DFT results

The band of the Hf-O stretch of OH bonded to Hf (mixed with the Hf-O stretch of O bonded to Hf and Ti; Hf-O stretch of OH bonded to Hf and Ti; one mode per cell) at the reacting site after the step Hf-O-H* + TiCl4 → Hf-O-TiCl3* + HCl (earlier: HfCl4 binds at O-H and loses Cl as HCl, then H2O replaces the grafted group's Cl with OH, releasing HCl (three times)) on hydroxylated α-cristobalite SiO₂(101) (single silanols, 4.9 OH/nm²) (A_cell = 1.6 nm²) was studied in r2SCAN+rVV10 (remark: the product may have lower forms; less sure, as it couples to atoms that were held), where its contrib. of named motion to band equals 33 %.

Within r2SCAN+rVV10, the band of the bend of CH bonded to two C and Pt (mixed with the C-C stretch of CH bonded to two C and Pt; the 3rd highest in wavenumber of 7 such; 2 modes per cell) at the reacting site after the step Pt(MeCp)Me3 → Pt(MeCp)Me2* + Me* on Ru(0001), with a quarter layer of O in hcp hollows (2×2) (1.0 nm² cell) (remark: the product may have lower forms) is found to have a contrib. of named motion to band of 63 %.